Computed values

| formula | space group | case | theory | remark | ΔV per B atom vs. the undoped host [Å^3] |
|---|---|---|---|---|---|
| Ga1 N1 | P6<sub>3</sub>mc | ordered substitutional alloy with B occupying 1/8 of the Ga sites, wurtzite structure, neutral Ga7BN8 cell of symmetry P3m1 | r2SCAN | good to about 1 Å³ | -12.8 |